Computed values

[r²SCAN] ZrTa2NbN4 (No. 187), neutral nitrogen monovacancy (next to 3 Nb and 3 Ta), calculated in a cell of 32 atoms: density of states within about 0.4 eV of the Fermi level = 0.336 states/eV per atom
[MS-PBEl] Cd4SnSe5 (C2/m), neutral Cd vacancy (site 1 of 2), 30-atom cell: density of states within about 0.4 eV of the Fermi level = 0.200 states/eV per atom